First-principles data

formula	case	functional	A_iso(¹³C) [MHz]	anisotropic ¹³C HFC A_aniso (A∥ = A_iso + 2A_aniso) [MHz]	∫(ρ↑ − ρ↓) dV over the atom's Voronoi cell [electrons]
4H-SiC	vacancy-Si pair (VC–SiC), 4H polytype, charge +1, spin 1/2, on the quasi-cubic site of C and the quasi-cubic site of C, about C1 symmetry, nucleus: C with 4 Si at 1.86 to 1.90 Å, 3.78 Å from the atom with the most spin	PBEsol on HSE06 geometries	17.7	5.01	0.046